{"formula": "orthorhombic Rb2NpF6", "sg": "Cmcm", "xc": "r2SCAN shifted to the HSE06 gap", "photon energy at which the direct absorption coefficient reaches 1 μm⁻¹ [eV]": 4.20, "calculated offset of the absorption onset above the band gap [eV]": 0.24, "photon energy at which the direct absorption coefficient reaches 10 μm⁻¹ [eV]": 6.98, "optical absorption coefficient for vertical transitions at a wavelength of 589 nm [per μm]": 0.00, "ideal solar cell efficiency for a 0.5 μm thick absorber with direct absorption only [%]": 0.0}
{"formula": "orthorhombic C12H18F4O6", "sg": "P21212", "xc": "r2SCAN+rVV10 shifted to the HSE06 gap", "photon energy at which the direct absorption coefficient reaches 1 μm⁻¹ [eV]": 7.08, "calculated offset of the absorption onset above the band gap [eV]": 0.04, "photon energy at which the direct absorption coefficient reaches 10 μm⁻¹ [eV]": 7.42, "optical absorption coefficient for vertical transitions at a wavelength of 589 nm [per μm]": 0.00, "ideal solar cell efficiency for a 0.5 μm thick absorber with direct absorption only [%]": 0.0}
{"formula": "tetragonal AgMg2AlS4", "sg": "I-42m", "xc": "r2SCAN shifted to the HSE06 gap", "photon energy at which the direct absorption coefficient reaches 1 μm⁻¹ [eV]": 3.86, "calculated offset of the absorption onset above the band gap [eV]": 0.32, "photon energy at which the direct absorption coefficient reaches 10 μm⁻¹ [eV]": 4.64, "optical absorption coefficient for vertical transitions at a wavelength of 589 nm [per μm]": 0.00, "ideal solar cell efficiency for a 0.5 μm thick absorber with direct absorption only [%]": 0.2}
{"formula": "TlAlP2S7", "sg": "C2", "xc": "r2SCAN shifted to the HSE06 gap", "photon energy at which the direct absorption coefficient reaches 1 μm⁻¹ [eV]": 3.49, "calculated offset of the absorption onset above the band gap [eV]": 0.30, "photon energy at which the direct absorption coefficient reaches 10 μm⁻¹ [eV]": 3.93, "optical absorption coefficient for vertical transitions at a wavelength of 589 nm [per μm]": 0.00, "ideal solar cell efficiency for a 0.5 μm thick absorber with direct absorption only [%]": 1.2}
{"formula": "tetragonal strontium zincate", "sg": "I-42d", "xc": "r2SCAN shifted to the HSE06 gap", "photon energy at which the direct absorption coefficient reaches 1 μm⁻¹ [eV]": 3.65, "calculated offset of the absorption onset above the band gap [eV]": 0.07, "photon energy at which the direct absorption coefficient reaches 10 μm⁻¹ [eV]": 5.13, "optical absorption coefficient for vertical transitions at a wavelength of 589 nm [per μm]": 0.00, "ideal solar cell efficiency for a 0.5 μm thick absorber with direct absorption only [%]": 0.7}
{"formula": "monoclinic RbMgMnBr5", "sg": "C2/c", "xc": "r2SCAN+U+rVV10 shifted to the HSE06 gap", "photon energy at which the direct absorption coefficient reaches 1 μm⁻¹ [eV]": 4.90, "calculated offset of the absorption onset above the band gap [eV]": 0.07, "photon energy at which the direct absorption coefficient reaches 10 μm⁻¹ [eV]": 5.32, "optical absorption coefficient for vertical transitions at a wavelength of 589 nm [per μm]": 0.00, "ideal solar cell efficiency for a 0.5 μm thick absorber with direct absorption only [%]": 0.0}
{"formula": "triclinic PbSbO(PO4)", "sg": "P-1", "xc": "r2SCAN shifted to the HSE06 gap", "photon energy at which the direct absorption coefficient reaches 1 μm⁻¹ [eV]": 4.54, "calculated offset of the absorption onset above the band gap [eV]": 0.57, "photon energy at which the direct absorption coefficient reaches 10 μm⁻¹ [eV]": 4.80, "optical absorption coefficient for vertical transitions at a wavelength of 589 nm [per μm]": 0.00, "ideal solar cell efficiency for a 0.5 μm thick absorber with direct absorption only [%]": 0.0}
{"formula": "gamma-Zr(H2PO4)(PO4)·2H2O", "xc": "r2SCAN+rVV10 shifted to the HSE06 gap", "photon energy at which the direct absorption coefficient reaches 1 μm⁻¹ [eV]": 6.65, "calculated offset of the absorption onset above the band gap [eV]": 0.12, "photon energy at which the direct absorption coefficient reaches 10 μm⁻¹ [eV]": 6.78, "optical absorption coefficient for vertical transitions at a wavelength of 589 nm [per μm]": 0.00, "ideal solar cell efficiency for a 0.5 μm thick absorber with direct absorption only [%]": 0.0}
{"formula": "orthorhombic Dy2SiO4Se", "sg": "Pbcm", "xc": "r2SCAN shifted to the HSE06 gap", "remark": "4f levels left out", "photon energy at which the direct absorption coefficient reaches 1 μm⁻¹ [eV]": 3.81, "calculated offset of the absorption onset above the band gap [eV]": 0.09, "photon energy at which the direct absorption coefficient reaches 10 μm⁻¹ [eV]": 3.95, "optical absorption coefficient for vertical transitions at a wavelength of 589 nm [per μm]": 0.00, "ideal solar cell efficiency for a 0.5 μm thick absorber with direct absorption only [%]": 0.3}
{"formula": "triclinic (H3O)(HF)3F", "sg": "P-1", "xc": "r2SCAN+rVV10 shifted to the HSE06 gap", "photon energy at which the direct absorption coefficient reaches 1 μm⁻¹ [eV]": 10.10, "calculated offset of the absorption onset above the band gap [eV]": 0.28, "photon energy at which the direct absorption coefficient reaches 10 μm⁻¹ [eV]": 10.63, "optical absorption coefficient for vertical transitions at a wavelength of 589 nm [per μm]": 0.00, "ideal solar cell efficiency for a 0.5 μm thick absorber with direct absorption only [%]": 0.0}
{"formula": "Rb2KTlF6", "sg": "C2/m", "xc": "r2SCAN shifted to the HSE06 gap", "photon energy at which the direct absorption coefficient reaches 1 μm⁻¹ [eV]": 6.39, "calculated offset of the absorption onset above the band gap [eV]": 0.61, "photon energy at which the direct absorption coefficient reaches 10 μm⁻¹ [eV]": 6.73, "optical absorption coefficient for vertical transitions at a wavelength of 589 nm [per μm]": 0.00, "ideal solar cell efficiency for a 0.5 μm thick absorber with direct absorption only [%]": 0.0}
{"formula": "RbKSc2S4", "sg": "P-6m2", "xc": "r2SCAN shifted to the HSE06 gap", "photon energy at which the direct absorption coefficient reaches 1 μm⁻¹ [eV]": 3.71, "calculated offset of the absorption onset above the band gap [eV]": 0.87, "photon energy at which the direct absorption coefficient reaches 10 μm⁻¹ [eV]": 3.74, "optical absorption coefficient for vertical transitions at a wavelength of 589 nm [per μm]": 0.00, "ideal solar cell efficiency for a 0.5 μm thick absorber with direct absorption only [%]": 0.4}